| crystal | symmetry | case | theory | remark | result |
|---|---|---|---|---|---|
| RuF5···Si2Cl6 precursor complex on the gas-phase silylation pathway to Ru(SiCl3)F4 + SiCl3F | - | on the quartet potential energy surface | ωB97X-D3(BJ) | - | d(Si–F) for the bond formed by the reaction 3.01 Å; Mayer bond order for the silicon–fluorine bond established in the course of the reaction 0.00 |
| TiO2-terminated (001) face of tetragonal SrTiO3, bare to begin with, after each of 0.8 O per nm² is replaced by 2 Br | - | reaction O(surface) + Br2(g) → 2 Br(surface) + 1/2 O2(g), surface unit cell of 1.21 nm² | r²SCAN+rVV10 | not checked against measurements | mean reaction energy between zero coverage and this coverage -0.78 eV |
| LiF(100) | - | ligand transfer F* + HI → I* + HF, which hands I to a top Li atom (originally bonded to 5 F), surface unit cell of 1.18 nm² | rev-vdW-DF2//r²SCAN+rVV10 | not checked against measurements; the ligand ends on another atom | energy of the separated products relative to the separated reactants 0.57 eV |
| SiH3/Ir(111) precovered with hfac at a density of 1.9 nm⁻² | - | 1.61 nm² cell, hfac: hexafluoroacetylacetonate | RPBE//rev-vdW-DF2 | the same calculation in rev-vdW-DF2 missed its lab check on clean surfaces; a bond is so stretched that an adsorbate may be little more than its pieces; an adsorbed state may be short-lived | reaction energy of formation from gaseous SiH4 and gaseous H2 -0.60 eV |
| Si(100)-(2×1), with one H on each dimer atom | - | reaction Si-H* + Cu(hfac)(vtms) → Si-Cu(vtms)* + Hhfac (ligand exchange on a hydrogen-ended surface; vtms = vinyltrimethylsilane), 1.18 nm² cell | transition-state theory on HSE06-D3(BJ)//r²SCAN+rVV10 | not checked against measurements; crowded by its periodic images; the products lie above the transition state | log10(k/s⁻¹) from the adsorbed state at 100 °C 0.9; log10(k/s⁻¹) from the adsorbed state at 200 °C 3.5; log10(k/s⁻¹) from the adsorbed state at 300 °C 5.2; log10(k/s⁻¹) from the adsorbed state at 400 °C 6.4 |
| SiO2/4H-SiC(1-100) | - | Si atom (bonded to 2 O at 1.64 to 1.66 Å, 1 C at 1.87 Å and 1 Si at 2.51 Å; 1.5 Å from the defect's centre; 0.4 Å into the amorphous SiO2 from the interface) at an O vacancy (charge 0; 0.3 Å into the amorphous SiO2 from the interface) in a stack | DFT-HSE06 | one small model of the interface | Si IAO charge (ground state) 1.24 e |
| β-Si3N4(10-10) surface, modified from bare by replacing 2 N with 3 O (6.0 nm⁻²) | - | recoil ejection of SiO from the surface, SiO with its shared ligands kicked outward normal to the surface, its Si bonded to 3 surface O atoms and its O atoms making 1 bonds to surface Si, Si 2.42 Å under the uppermost atom, 1.32 nm², 0 K | DFT-r2SCAN | not checked against measurements | energy to remove a neutral SiO fragment to infinity without any relaxation 17.29 eV |
| bulk crystalline Cr2O3 | R-3c | etch reaction 1/2 Cr2O3(s) + 3 HCOOH(g) → Cr(HCOO)3(g) + 1.5 H2O(g) | RPBE//r²SCAN+rVV10 | only r2SCAN+rVV10 has a lab check's verdict; the last uptake includes an O atom's return to its site | overall reaction energy, normalised to the number of atoms removed 0.24 eV |
| MoCl5* dissociation into MoCl4* and Cl* on the Si-terminated (112) surface of tetragonal MoSi2 with 5.6 preadsorbed I atoms per nm² | - | 1.24 nm² surface supercell | harmonic transition-state theory on r²SCAN+rVV10//rev-vdW-DF2 | the same calculation in rev-vdW-DF2 missed its lab check on clean surfaces' barriers; the surface itself rearranges; the layer rearranges into a higher form than its reference, and a lower one may exist; the search may have missed a lower arrangement of the layer; any barrier to entering the layer is left out | log10(s_r) at 300 °C, with s_r the reactive sticking coefficient without blocking by the layer 0.0 |
| the reaction Rh(acac)(cod)* → Rh(CH3C(O)CHC(CH2)O)(cod)* + H* on Rh(211) precovered with 11.2 H per nm² | - | 1.78 nm² cell, acac: acetylacetonate, cod: 1,5-cyclooctadiene | harmonic transition-state theory on r²SCAN+rVV10//rev-vdW-DF2 | the same calculation in rev-vdW-DF2 missed its lab check on clean surfaces' barriers; the slab's lower magnetic state isn't used; may be too fast, as any rise to the separated fragments isn't counted | log10 of the rate constant of the forward reaction in s⁻¹ at 200 °C 6.8; log10 of the rate constant of the forward reaction in s⁻¹ at 300 °C 7.8; log10 of the rate constant of the forward reaction in s⁻¹ at 400 °C 8.6 |
| amorphous In-Ga-Zn oxide (In:Ga:Zn = 1:3:6) | - | O atom (neighbours Ga at 1.84 Å (which has 4 O), Zn at 1.91 Å (4 O), Zn at 2.07 Å (4 O); 2.6 Å from the defect) at interstitial H (charge -1; as H on metal; nearest metals Zn at 1.6 Å, Zn at 1.8 Å, Ga at 2.5 Å, Zn at 3.1 Å and Zn at 3.3 Å) | LAK ΔSCF on r²SCAN geometries | not checked against measurements; a learned potential made the glass; usually not the lowest form at this charge; without the cell's charged background, about 0.2 eV higher per unit of positive charge | XPS chemical shift ΔE_b of the O 1s level relative to its mean in the defect-free film -0.47 eV |
| TiSi (titanium monosilicide) | Pnma | point defect Pt_Si | DFT-r2SCAN | not checked against measurements | heat of solution of platinum (references: bulk Pt and bulk Si) 0.38 eV |